Simulation summary

A (11$\bar{2}$0) surface slab of ordered Ga$_{0.5}$Al$_{0.5}$P$_{0.5}$Sb$_{0.5}$ (film thickness ~8 Å, plane indexed on the ordered lattice) was studied in HSE06@PBE, where its electron affinity equals 3.63 eV.
The (11$\bar{2}$0) surface of ordered CdS$_{0.2}$Se$_{0.8}$ [R3m] (6.5 Å thin film) was studied in PBE, where its surface formation energy equals 0.30 J m-2.
Within SevenNet-l3i5 (machine-learned potential), ordered Zr$_{0.4}$Ti$_{0.6}$N [C2/m] is found to have an E$_{f}$ of -1.70 eV per atom.
Within PBEsol, Ta2Nb2CN3 [P3m1] is found to have an average DOS within approximately ±0.4 eV of the Fermi level of 0.277 states/eV per atom and a Γ-point frequency of the computational cell's topmost phonon branch of 734.7 cm^-1.
Within MACE-MPA-0 (machine-learned potential), the (11$\bar{2}$0) surface of TiNbN$_{2}$ [P$\bar{6}$m2] (4.4 Å thin film) is found to have a surface formation energy of 2.51 J m-2.
Li$_{8}$SeS$_{3}$O$_{16}$ [P1] was studied in PBEsol, where its cell volume per atom equals 12.1 Å^3/atom.
Within vdW-DF-C09, a (10-10) film of ZrN (about 8 Å thick, with Ta for the outermost Zr) is found to have a work function Φ of 3.43 eV.
Within r²SCAN, neutral $\mathrm{Va_{Sn}}$ (site 1 of 3) in ordered Sn$_{1.5}$Ge$_{1.5}$N$_{4}$ [Pm] (28-atom supercell, referenced to the pure elements) (remark: doubtful: it includes the strain energy of another functional's geometry) is found to have an E$_{form}$ of 7.91 eV.
$\mathrm{Pb_{Sb}}$ (site 2 of 2) in GST124 [R3m] (1 in every 8 substituted) was studied in rev-vdW-DF2, where its ΔE$_{sub}$ equals -0.39 eV.
Hf3Zr3C2N4 [Amm2] was studied in PBE, where its E$_{f}$ equals -1.54 eV per atom.
Within PBEsol, the (10$\bar{1}$0) surface of WZ aluminum arsenide (17.4 Å thin film) is found to have an E$_{vac}$ − E$_{VBM}$ of 5.35 eV. Experimentally, AlAs (F-43m) has an ionisation energy of 6 eV.
The (010) surface of ZrTiSi4 [Amm2] (7.2 Å film) was studied in PBE, where its surface formation energy equals 1.90 J m-2.